Simulation summary

Compound, Symmetry, System, Method, Remark, Result
monoclinic HgZn3Te4, Cm, -, PET-OMAD-S (machine-learned potential), -, ΔH_f -0.32 eV per atom
rhombohedral GaAlPAs, R3m, uniaxial strain ∥ [0001]: -3%, HSE06, -, calculated band gap 1.82 eV
Mg5S4Se, R3m, -, PBEsol, -, hole effective mass m_h* harmonically averaged over directions 0.690 m0; arithmetic mean of the Voigt and Reuss shear moduli 17.42 GPa; VRH Young's modulus 47.31 GPa; single-crystal elastic constant C11 85.09 GPa; single-crystal elastic constant C12 43.35 GPa
CaHgSe2, R-3m, -, r2SCAN, -, calculated lowest direct bandgap 1.304 eV
orthorhombic VTa2NbC4, Pmmm, -, PBEsol, without LO-TO splitting, top zone-centre optical mode 728 cm^-1
orthorhombic CaSnSSe, Pmm2, -, r2SCAN, -, ΔH_f -1.38 eV per atom
NbW2C, Cmcm, -, vdW-DF3-opt1, -, mean density of states in a window of roughly ±0.2 eV centred on E_F 0.587 states/eV per atom
tetragonal W4AlGe, I422, -, r2SCAN, -, lowest optical-branch frequency at the BZ center (negative for an imaginary mode) 95.06 cm^-1
cubic Li7Zn, Fm-3m, -, HSE06, -, calculated band gap 0.00 eV
rhombohedral Sc2ZnSnO6, R3, -, MACE-MPA-0 (machine-learned potential), -, ΔH_f -2.65 eV per atom
rhombohedral TeSeO6, R-3, -, LDA, -, lowest optical-branch frequency at the BZ center (negative for an imaginary mode) 216.0 cm^-1
monoclinic Be2Si2P3Sb, C2, -, HSE06, -, average nearest-neighbor distance around Si (CN = 4) 2.334 Å
HfTiSe2Te2, P-3m1, -, r2SCAN+D3(BJ), -, mean density of states in a window of roughly ±0.2 eV centred on E_F 0.408 states/eV per atom
Rb3WO3F3, R3, +3% shear strain between [1-100] and [11-20], r2SCAN, -, calculated lowest direct bandgap 5.024 eV
tetragonal TiNi4, I4/m, -, MACE-MPA-0 (machine-learned potential), without LO-TO splitting, top zone-centre optical mode 210 cm^-1
orthorhombic lanthanum trialuminide, Pmmn, -, r2SCAN, -, mean density of states in a window of roughly ±0.2 eV centred on E_F 0.325 states/eV per atom; total energy with respect to the P63/mmc structure 54.82 meV/atom
Sr2CdO3, Immm, -, HSE06, -, electron band mass 0.39 m0
tetragonal MgZn2SbS4, I-42m, -, PBEsol, -, atomic volume 22.6 Å^3/atom
HgZn2SeTe2, Imm2, -, PET-MAD-S 1.6+D3(BJ) (machine-learned potential), -, atomic volume 28.2 Å^3/atom
rhombohedral Al5N2As3, R3m, -, HSEsol, -, atomic volume 17.1 Å^3/atom
orthorhombic Mn4TlAl, Cmmm, -, r2SCAN, -, ρ 9.667 g/cc; average nearest-neighbor distance ⟨d_NN⟩ 2.446 Å; a-axis length 3.882 Å; lattice parameter b 10.28 Å; length of lattice vector c 3.882 Å; average nearest-neighbor distance at the 14-coordinate Tl site 2.814 Å
rhombohedral Ge5SiN8, R-3m, -, r2SCAN, -, electron band mass 0.38 m0
monoclinic KRhTe2, C2/m, -, PBEsol, -, maximum zone-centre phonon frequency ω_max of the modelled cell 201.3 cm^-1
Ir4Cd4AlB, C2/m, -, PET-OMAD-S (machine-learned potential), -, atomic volume 16.3 Å^3/atom
monoclinic VZnBr4, C2/m, -, rVV10, not the ground state, atomic volume 25.8 Å^3/atom
orthorhombic Ba2Au3Si, Pmm2, -, r2SCAN, -, ρ 8.874 g/cc; average nearest-neighbor distance ⟨d_NN⟩ 2.842 Å; a-axis length 4.549 Å; lattice parameter b 4.592 Å; length of lattice vector c 8.006 Å; average nearest-neighbor distance at the 12-coordinate Ba site 3.506 Å
rhombohedral Ti4Rh, R-3m, -, r2SCAN, doubtful, free-carrier plasma energy in the c direction 3.072 eV
trigonal SrCd2O3, P-3m1, -, WC, -, ΔH_f -1.63 eV per atom
tetragonal Ta4Pd, I4/mmm, -, PET-MAD-S 1.6 (machine-learned potential), -, atomic volume 17.4 Å^3/atom
BaCu2O2, I41/amd, -, HSE06, without LO-TO splitting, top zone-centre optical mode 608 cm^-1
3R-copper(I) aluminate, -, -, r2SCAN, -, lowest optical-branch frequency at the BZ center (negative for an imaginary mode) 157.5 cm^-1
cubic TaNi3, Pm-3m, -, r2SCAN, -, mean density of states in a window of roughly ±0.2 eV centred on E_F 1.870 states/eV per atom; Fermi velocity averaged over the Fermi surface 1.406 10⁵ m/s